Computed values

* In3GaSe4 (Cm), Pb substituting for In (site 3 of 3), 1 in 12: r2SCAN+D3(BJ) calculated energy separation between the highest filled and lowest empty states 0.000 eV
* NiBi2F8 (C2/m), sheet, 1 layer: HSE06 hybrid DFT (remark: not the ground state) calculated energy gap 5.29 eV
* In3SnBi (C2/m, no. 12): HSE06 hybrid DFT (remark: doubtful) electronic DOS in a window of about ±0.4 eV centered on the Fermi energy 0.391 states/eV per atom
* Ti3Mn2 (P4/mmm, no. 123), Cd_Mn defect (site 1 of 2), 1-in-16 replacement: r2SCAN meta-GGA (remark: doubtful: the cells may be in different spin or electronic states, so their differences needn't come from the stated change) substitution energy E_sub 0.52 eV
* Ru3CuAl6 (010) (Amm2, no. 38), 4.3 Å slab: DFT (PBEsol) (remark: doubtful) electronic DOS in a window of about ±0.2 eV centered on the Fermi energy 0.563 states/eV per atom
* GdPt2Ge2 (P4/nmm, no. 129): DFT (PBEsol) cell parameter a 4.265 Å, c-axis length 10.05 Å
* Ga3NP2 (100) (I-4m2, no. 119), 5.5 Å slab: DFT (PBEsol) electron affinity (EA) 4.82 eV
* SrRuOsO6 (11-20) (P312, no. 149), 5.3 Å slab: r2SCAN meta-GGA ionization potential 4.33 eV